First-principles data

When C12H14N4O2 (P21/c) is calculated with r2SCAN+rVV10 shifted to the HSE06 gap, the direct-transition absorption onset at α = 1 × 10⁴ cm⁻¹ is 4.20 eV, the calculated E_onset − E_g is 0.08 eV, the direct-transition absorption onset at α = 10 × 10⁴ cm⁻¹ is 4.21 eV, the coefficient of direct absorption for 589 nm light is 0.00 per μm and the theoretical maximum power conversion efficiency of a 0.5 μm thick solar cell from direct absorption is 0.0 %.
When alpha-AgVO3 is calculated with r2SCAN shifted to the HSE06 gap, the direct-transition absorption onset at α = 1 × 10⁴ cm⁻¹ is 3.36 eV, the calculated E_onset − E_g is 0.23 eV, the direct-transition absorption onset at α = 10 × 10⁴ cm⁻¹ is 3.42 eV, the coefficient of direct absorption for 589 nm light is 0.00 per μm and the theoretical maximum power conversion efficiency of a 0.5 μm thick solar cell from direct absorption is 1.8 %.
When CsRb2CdBr5 (I4/mcm) is calculated with r2SCAN+rVV10 shifted to the HSE06 gap, the direct-transition absorption onset at α = 1 × 10⁴ cm⁻¹ is 4.29 eV, the calculated E_onset − E_g is 0.15 eV, the direct-transition absorption onset at α = 10 × 10⁴ cm⁻¹ is 5.19 eV, the coefficient of direct absorption for 589 nm light is 0.00 per μm and the theoretical maximum power conversion efficiency of a 0.5 μm thick solar cell from direct absorption is 0.0 %.
When Ac3CoO6 (Cmc21) is calculated with r2SCAN+U shifted to the HSE06 gap, the direct-transition absorption onset at α = 1 × 10⁴ cm⁻¹ is 3.37 eV, the calculated E_onset − E_g is 0.13 eV, the direct-transition absorption onset at α = 10 × 10⁴ cm⁻¹ is 4.00 eV, the coefficient of direct absorption for 589 nm light is 0.00 per μm and the theoretical maximum power conversion efficiency of a 0.5 μm thick solar cell from direct absorption is 1.6 %.
We ran r2SCAN shifted to the HSE06 gap on KIF4 (I4/mcm) and found that its direct-transition absorption onset at α = 1 × 10⁴ cm⁻¹ is 4.88 eV, its calculated E_onset − E_g is 0.37 eV, its direct-transition absorption onset at α = 10 × 10⁴ cm⁻¹ is 6.49 eV, its coefficient of direct absorption for 589 nm light is 0.00 per μm and its theoretical maximum power conversion efficiency of a 0.5 μm thick solar cell from direct absorption is 0.0 %.
We ran r2SCAN+U shifted to the HSE06 gap on MnAlO3 (P-1) and found that its direct-transition absorption onset at α = 1 × 10⁴ cm⁻¹ is 3.49 eV, its calculated E_onset − E_g is 0.19 eV, its direct-transition absorption onset at α = 10 × 10⁴ cm⁻¹ is 3.61 eV, its coefficient of direct absorption for 589 nm light is 0.00 per μm and its theoretical maximum power conversion efficiency of a 0.5 μm thick solar cell from direct absorption is 1.2 %.
We ran r2SCAN+rVV10 shifted to the HSE06 gap on C12H13NO (P21) and found that its direct-transition absorption onset at α = 1 × 10⁴ cm⁻¹ is 2.77 eV, its calculated E_onset − E_g is 0.00 eV, its direct-transition absorption onset at α = 10 × 10⁴ cm⁻¹ is 3.18 eV, its coefficient of direct absorption for 589 nm light is 0.00 per μm and its theoretical maximum power conversion efficiency of a 0.5 μm thick solar cell from direct absorption is 6.9 %.
When Ba2MgFe2B2P4O18 (P-1) is calculated with r2SCAN+U shifted to the HSE06 gap, the direct-transition absorption onset at α = 1 × 10⁴ cm⁻¹ is 5.83 eV, the calculated E_onset − E_g is 1.50 eV, the direct-transition absorption onset at α = 10 × 10⁴ cm⁻¹ is 7.25 eV, the coefficient of direct absorption for 589 nm light is 0.00 per μm and the theoretical maximum power conversion efficiency of a 0.5 μm thick solar cell from direct absorption is 0.0 %.